Formula	Symmetry	System	Theory	Remark	Lowest phonon scattering resonance frequency (sharp or broad) from phase-shift analysis [THz]
3C-silicon carbide	F-43m	As-on-C substitution, q = +1	r2SCAN + T-matrix	not checked against measurements; the defect's scattering is probably a little low; a charged defect's resonance can depend on the cell's size	5.6
zinc-blende GaAs	F-43m	interstitial Si, charge +2	r2SCAN + T-matrix	not checked against measurements; the defect's scattering is probably a little low; a charged defect's resonance can depend on the cell's size	3.7
wurtzite aluminum nitride	-	Ru-on-Al substitution, q = +1	PBEsol (partly with r2SCAN force constants) + T-matrix	not checked against measurements; the defect's scattering is probably a little low; a charged defect's resonance can depend on the cell's size; from a small supercell, whose images affect the defect strongly	2.6
wurtzite beryllia	P63mc	P-on-Be substitution, q = +1	HSE06 (partly with r2SCAN force constants) + T-matrix	not checked against measurements; the defect's scattering is probably a little low; a charged defect's resonance can depend on the cell's size; from a small supercell, whose images affect the defect strongly	3.0
diamond cubic Si	Fd-3m	interstitial K, charge +1	r2SCAN + T-matrix	not checked against measurements	7.2
baddeleyite-type hafnium dioxide	-	P-on-O substitution, P relaxed away from the three-coordinate oxygen site, resembling a vacancy–interstitial complex, +5 charge state	HSE06 (partly with r2SCAN force constants) + T-matrix	not checked against measurements; the defect's scattering is probably a little low; a charged defect's resonance can depend on the cell's size; the host's anharmonic force constants fit less well than usual	3.0
cubic gallium(III) phosphide	-	O-on-P substitution, q = +1	r2SCAN + T-matrix	not checked against measurements; the defect's scattering is probably a little low; a charged defect's resonance can depend on the cell's size	1.8
zinc blende Ge0.5Si0.5	F-43m	Pb-on-Si substitution, ordered approximant, zero net defect charge	PBEsol (partly with r2SCAN force constants) + T-matrix	not checked against measurements; the real, disordered material conducts heat much less well	1.5
periclase (magnesia)	-	P-on-Mg substitution, q = +3	PBEsol (partly with r2SCAN force constants) + T-matrix	not checked against measurements; the defect's scattering is probably a little low; a charged defect's resonance can depend on the cell's size	10
BN (boron nitride)	F-43m	As-on-N substitution, charge state q = 0	HSE06 (partly with r2SCAN force constants) + T-matrix	not checked against measurements	8.7
zinc-blende BP	F-43m	vacancy on B's site, charge -3	PBEsol (partly with r2SCAN force constants) + T-matrix	not checked against measurements; from a small supercell, whose images affect the defect strongly; a lower structure may have been missed; this charge state may not be the stable one	6.4
zinc blende indium(III) phosphide	F-43m	Bi-on-In substitution, charge state q = 0	PBEsol (partly with r2SCAN force constants) + T-matrix	not checked against measurements; from a small supercell, whose images affect the defect strongly	1.4